Crystal & Space group & Case & Theory & Remark & Result \\
\hline
Rh & Fm-3m, cubic & random substitution of rhodium by copper, defect-to-lattice-site ratio 12.0:100 & PBEsol & - & shortest distance from Cu to the nearest Cu 2.57 Å; shortest distance from Cu to the nearest Rh 2.61 Å; shortest distance from Rh to the nearest Rh 2.60 Å \\
structurally amorphous Cu2Al3 & - & liquid-quenched & PBEsol & a learned potential made the glass & shortest distance from Cu to the nearest Cu 2.41 Å; shortest distance from Cu to the nearest Al 2.35 Å; shortest distance from Al to the nearest Al 2.58 Å \\